First-principles data

Calculations on Sc3As2Se in Immm with DFT (r2SCAN) yield a λ⟨ω²⟩ (r2SCAN, with any SOC correction) of 128 meV² and a logarithmic average phonon frequency ω_log in r2SCAN, including any spin-orbit correction of 23.2 meV.
Calculations on InTi4N3 in P63/mmc with DFT (r2SCAN) yield a λ⟨ω²⟩ (r2SCAN, with any SOC correction) of 325 meV² and an Allen–Dynes logarithmic average frequency of 32.5 meV.
Calculations on Zr3GeO in Cmcm with DFT (r2SCAN) yield a λ⟨ω²⟩ (r2SCAN, with any SOC correction) of 247 meV² and a logarithmic average phonon frequency ω_log in r2SCAN, including any spin-orbit correction of 20.9 meV.
With Eliashberg theory (on r²SCAN's linear response, with PBEsol's spin-orbit correction), we obtain for Ta3C in R-3m a λ⟨ω²⟩ (r2SCAN, with any SOC correction) of 210 meV² and a logarithmic average phonon frequency ω_log in r2SCAN, including any spin-orbit correction of 9.6 meV.
Calculations on MgPd2In3 in Cmcm with DFT (r2SCAN) yield a λ⟨ω²⟩ (r2SCAN, with any SOC correction) of 36 meV² and a logarithmic average phonon frequency ω_log in r2SCAN, including any spin-orbit correction of 10.9 meV.
With DFT (r2SCAN), we obtain for LaRu2Al2B in P4/mmm a λ⟨ω²⟩ (r2SCAN, with any SOC correction) of 181 meV², a logarithmic average phonon frequency ω_log in r2SCAN, including any spin-orbit correction of 21.0 meV and a μ₀H_c(0 K) of 0 mT.
Calculations on Mo3Si4 in I4/mmm with DFT (r2SCAN) yield a λ⟨ω²⟩ (r2SCAN, with any SOC correction) of 175 meV² and a logarithmic average phonon frequency ω_log in r2SCAN, including any spin-orbit correction of 27.0 meV.
Calculations on Ti3PtC2 in P63/mmc with Eliashberg theory (on r²SCAN's linear response, with PBEsol's spin-orbit correction) yield a λ⟨ω²⟩ (r2SCAN, with any SOC correction) of 534 meV² and an Allen–Dynes logarithmic average frequency of 14.3 meV.
Calculations on NiPd2Te2 in Ibam with Eliashberg theory (on r²SCAN's linear response, with PBEsol's spin-orbit correction) yield a λ⟨ω²⟩ (r2SCAN, with any SOC correction) of 66 meV² and an Allen–Dynes logarithmic average frequency of 9.8 meV.